When a (1 1 0)-oriented surface of Ra2YMoO6 [Fm-3m] (6.0-Å-thick slab) is calculated with HSE06, the calculated bandgap energy is 0.0 eV.

We ran v2-sregTM on Ba2SnSb2 [C2/m] and found that its calculated bandgap energy is 0.0 eV.